Computed values

r²SCAN on r²SCAN+rVV10 geometries predicts that the reaction Si-O + H2O → Si-OH + H-O of one molecule with one Si-O bond in amorphous SiO2 of ordinary density, built by bond switching (at one 1.64 Å bond picked for a low product, with the attacked Si bonded to 4 O, and the leaving O to 2 Si at an angle of 143° to the bond) (remark: barely checked against measurements; the glass is a bond-switching model; probably about 0.2 eV too low, to judge by coupled cluster on molecules) has an energy of the activated complex relative to the free gas and the bare glass of 0.88 eV and a transition-state energy above the molecule's lowest state beside the bond of 1.03 eV.

DD-RSH-CAM predicts that Ag on Si's site in zinc-blende GeSi (space group F-43m) has a FWHM at 300 K of the luminescence from hole capture by a centre of charge -1 of 0.20 eV.

RPBE ΔSCF on r²SCAN+rVV10 geometries predicts that a surface Ti atom (bonded to 5 N, and to F of the adsorbate; 0.1 Å below the adsorbate-free surface's top heavy atom; one of 4 alike) beside intact adsorbed HfF4 on bare TiN(100) (coverage 0.86 per nm²) (remark: its lab check passed, but had no case like this) has a ΔBE(Ti 2p3/2) vs. the substrate peak of 0.05 eV.

r²SCAN+rVV10 gives magnesium replacing gallium paired with oxygen replacing nitrogen at the 180-degree domain wall on (10-10) in wurtzite GaN (IDB* inversion domain boundary, zigzag, net defect charge 0e, x, y, z = (0.333, 0.667, 0) and (0.333, 0.667, -0.5) in the nonpolar parent phase, one defect in every 99 Å² of boundary) a shortest oxygen bond in the energetically preferred domain of 1.98 Å and a Bader partial charge of the oxygen atom in its preferred domain of -1.42 e.

r²SCAN ΔSCF predicts that an O atom (neighbours Zn at 1.88 Å (which has 3 O), Zn at 2.09 Å (4 O), In at 2.13 Å (5 O), In at 2.26 Å (6 O); 2.23 Å from the defect) at an O vacancy (charge +2; the missing O was bonded to 1 Ga and 2 Zn; nearest metals Zn at 1.9 Å, Zn at 2.1 Å, Ga at 2.6 Å, Ga at 3.1 Å and Zn at 3.2 Å) in In-Ga-Zn oxide (amorphous, 1:1:2 metal atomic ratio) (remark: not checked against measurements; a learned potential made the glass; without the cell's charged background, about 0.2 eV higher per unit of positive charge) has a ΔBE(O 1s) relative to the O mean in the defect-free film of 0.04 eV.

harmonic transition-state theory on RPBE//rev-vdW-DF2 predicts that the elementary step C2H5* + * → CH3* + CH2* on Ni(111) has a log10 of the rate constant of the forward reaction in s⁻¹ at 200 °C of 2.9, a log10 of the rate constant of the forward reaction in s⁻¹ at 300 °C of 4.7, a log10 of the rate constant of the forward reaction in s⁻¹ at 400 °C of 6.1 and a log10 of the reverse rate constant in s⁻¹ at 300 °C, per site at unit coverages of 6.3.

r²SCAN-D4//ωB97X-D3(BJ) predicts that the SiH3⁻ + Mg(SiH3) fragmentation channel in DEA to gaseous Mg(SiH3)2 (remark: not checked against measurements) has a thermochemical threshold at 0 K of 1.04 eV.

r²SCAN on r²SCAN+rVV10 geometries predicts that an O atom (bonded to H and C; donating an H bond to O) of intact adsorbed acetylacetone (enol) on bare (110) face of InP (adsorption density 0.68 nm⁻²) has a Bader charge on O in the ground state of -1.24 e.

transition-state theory on rev-vdW-DF2//r²SCAN+rVV10 (no better than guessing on published processes) gives the initial uptake of tricarbonyl(2,3-dimethylbutadiene)ruthenium after the inhibitor 3-hexyne (100 Pa; a layer with a one-molecule gap in each cell wherever it stays) on uncovered TiN(100) vs. amorphous Si3N4 functionalized with NH2 at 4.3/nm² and NH at 4.3/nm² (precursor pressure of 10 Pa) (remark: this method missed its lab check on sticking probabilities; first steps on ideal surfaces, not a film's selectivity; one patch of a glass that a learned potential made; the limits are for a further step that takes 1 s or no time; the slab has a lower form; this approach missed its lab check on selectivity) a lower limit of lg(r_TiN(100)/r_Si3N4) at 150 °C of 15.7, a lower limit of lg(r_TiN(100)/r_Si3N4) at 250 °C of 12.1, an upper limit of log10 of the uptake rate on TiN(100) over that on Si3N4 at 150 °C of 17.1 and an upper limit of log10 of the uptake rate on TiN(100) over that on Si3N4 at 250 °C of 13.4.

rev-vdW-DF2//r²SCAN+rVV10 gives the reaction Sc* + F* + CH3OH(g) → Sc(OCH3)* + HF(g) at a top Sc atom (originally bonded to 5 F) on ScF3(100) (5-fold-coordinated site) (1.62 nm² slab cell) (remark: not checked against measurements) a ΔE_rxn for the ligand-uptake step of 0.34 eV.

r²SCAN predicts that an In atom (bonded to 5 O; 3.55 Å from the defect) at an O vacancy holding one H (charge +1; as H on metal; the missing O was bonded to 2 In and 1 Zn; nearest metals In at 1.9 Å, In at 2.2 Å, Zn at 3.0 Å, Ga at 3.2 Å and In at 3.7 Å) in amorphous In-Ga-Zn oxide (In:Ga:Zn = 3:1:1) (remark: such values missed their lab check, which had only other elements; a learned potential made the glass; includes a lasting rearrangement of the glass) has a ¹¹⁵In nuclear quadrupole coupling constant (C_Q) of 313 MHz and a quadrupole asymmetry parameter η of 0.55.

HSE06 gives a Tc atom occupying a Hf lattice site in monoclinic HfO2 (net spin 1 μB at charge -2 and 0 μB at charge -3) (remark: one charge is never the lowest (negative U); a lower electronic state was found; the carrier changes its orbital on the way; one vibration describes it poorly; such barriers missed their lab check, and real ones can be far lower) a classical activation energy for electron capture at charge -2, from the CC diagram of 0.31 eV and a Marcus barrier for electron capture in charge state -2 of 0.18 eV.

HSE06 on r²SCAN geometries gives an In atom (bonded to 6 O; 3.94 Å from the defect) at interstitial H (charge -1; as H on metal; nearest metals Zn at 1.7 Å, In at 2.1 Å, Ga at 2.2 Å, In at 3.2 Å and In at 3.7 Å) in In-Ga-Zn oxide (amorphous, 4:1:1 metal atomic ratio) (remark: such values missed their lab check, which had only other elements; a learned potential made the glass; usually not the lowest form at this charge; includes a lasting rearrangement of the glass) a ¹¹⁵In nuclear quadrupole coupling constant (C_Q) of 95 MHz.

r²SCAN with HSE06 band edges + a polaron self-interaction correction gives selenium-site antimony (Sb_Se) in ZnSe (best-case growth conditions for incorporation, μ_Sb = -0.15 eV and μ_Se = -1.7 eV with the elemental standard states as zero) (remark: not checked against measurements) a defect formation energy ΔHD,q (q = 0, EF = EV) of 1.20 eV.

r²SCAN predicts that interstitial P in zinc-blende AlAs (space group F-43m) (in the lowest form on its migration path) (remark: not checked against measurements) has a V_rel (q = -1, EF = VBM) of 19.8 Å³ and a relaxation volume ΔV_rel of the -1 charge state, Fermi energy at the conduction band edge of 23.0 Å³.

HSE06 predicts that oxygen-site phosphorus (P_O) in yttrium aluminum garnet (Y3Al5O12) (Δμi = 0 for all elements, relative to the elemental phases) (remark: an unsure finite-size correction; not checked against measurements) has a defect formation energy ΔHD,q (q = +5, EF = EV) of -5.89 eV.